Simulation summary

| crystal | space group | system | theory | result |
|---|---|---|---|---|
| B6C | R-3m | substitutional Ga on the C site (Ga_C), doped with 12.5% gallium | r2SCAN | density of states within about 0.4 eV of the Fermi energy 0.068 states/eV per atom |
| FeCo2Pd2 | P-1 | - | r2SCAN | density of states within about 0.4 eV of the Fermi energy 0.824 states/eV per atom; spin polarization near E_F -69.15 %; maximum spin magnetic moment on a single atom 3.026 Bohr magnetons |